Calculations on the point defect Ir_Si in chalcopyrite zinc silicon arsenide (#122) (substitution level 1/8) with AM05 (remark: doubtful: it includes the strain energy of another functional's geometry) yield a substitution energy of 1.63 eV.
Calculations on the point defect Nb_Cu in beta-CCuNS (#186) (substitution level 1/8) with GGA-PBEsol yield a substitution energy of 2.48 eV.
With GGA-PBEsol, we obtain for Ti substituting for Mo in TaWMo2N4 (P-3m1) (1 in 8) a substitution energy of -3.26 eV.
With HSE, we obtain for the point defect Ce_La (site 2 of 2) in rhombohedral CaLa2O6Zr (#146) (substitution level 1/6) (remark: doubtful: it includes the strain energy of another functional's geometry) a substitution energy of -0.71 eV.
Calculations on the point defect Bi_Se (site 7 of 7) in trigonal Hf3SSe7Zr (#156) (substitution level 1/21) with r²SCAN+D3(BJ) yield a substitution energy of 3.21 eV.
With MACE-MPA-0 (machine-learned potential), we obtain for P substituting for S (site 4 of 6) in CdS (Cm) (1 in 24) a substitution energy of 1.36 eV.
Calculations on the point defect In_Zn (site 1 of 6) in monoclinic Mg2S7SeZn6 (#8) (substitution level 1/12) with vdW-DF-C09 (remark: doubtful: it includes the strain energy of another functional's geometry) yield a substitution energy of 1.50 eV.
Calculations on the point defect Pb_Al in 211 MAX phase AlCNb2 (substitution level 1/8) with GGA-PBEsol yield a substitution energy of 1.07 eV.
With r²SCAN+rVV10, we obtain for the point defect Cu_Rh in trigonal Mg6PtRh2 (#164) (substitution level 1/8) a substitution energy of 1.33 eV.
With GAM, we obtain for the point defect I_Te (site 2 of 2) in monoclinic SnTe2Y3 (#15) (substitution level 1/12) (remark: doubtful: it includes the strain energy of another functional's geometry) a substitution energy of 0.82 eV.
Calculations on the point defect Cd_Cu (site 2 of 3) in monoclinic Cu2InO4Sc (#12) (substitution level 1/8) with HSE (remark: doubtful: it includes the strain energy of another functional's geometry) yield a substitution energy of 1.25 eV.
With GGA-PBEsol, we obtain for the point defect S_Te (site 2 of 3) in monoclinic ordered ZnSe0.5Te0.5 (#8) (substitution level 1/9) a substitution energy of -0.68 eV.